Calculated properties

An ordered monolayer of the sulfonic acid C18H38O3S (R-SO3H → RSO3* + ½ H2, R = octadecyl) on bare Co(0001) substrate (3.81 molecules per nm², 1 per cell) was studied in BEEF-vdW on rev-vdW-DF2 geometries (remark: not checked against measurements; uncertain by about 0.2 μB), where its m_spin(coated FM slab) − m_spin(uncoated FM slab) equals 0.1 μB per molecule.
Within DFT (r2SCAN), the N_O defect in amorphous InGaZnO4 with a low mass density of 5.24 g cm⁻³ (at an O site originally bonded to Zn at 1.99 Å, Zn at 2.00 Å, In at 2.05 Å, In at 2.16 Å, Fermi level at the conduction band minimum, against ½N2 and ½O2) (remark: a learned potential made the glass; not checked against measurements, and a related check on crystals missed; a single hole may be bound too weakly; one site in one model) is found to have a charged-state formation energy (q = 0) of 4.59 eV.
Within HSE06//r2SCAN+rVV10, Si(100)-(2×1), with one H on each dimer atom (remark: a thin slab's edges, which may be those of its other face) is found to have a VBM energy with respect to the vacuum level of -5.43 eV and an E_CBM (vs. vacuum) of -3.59 eV.
EtI adsorbed on 4H-SiC(0001), with one OH on each top Si atom (coverage 1.02 per nm², intact) was studied in r2SCAN+rVV10 (remark: an idealized termination), where its adsorbate net charge from Bader analysis equals 0.02 e and its adsorption-induced vacuum level shift equals 0.08 eV.